Calculated properties

HISS predicts that an O vacancy near the interface of amorphous HfO2 on amorphous In3GaZn2O8 (0.1 Å into the amorphous HfO2 from interface 2, at a site bonded to 2 Hf + 1 Zn) (remark: one site in one model; one charge is only metastable; a nearby site is lower; a lower state of another sort isn't counted; a lower structure may be missing; the same calculation in HSE06 missed its lab check) has a +2/0 CTL referenced to the VBM of amorphous In3GaZn2O8 of 4.51 eV.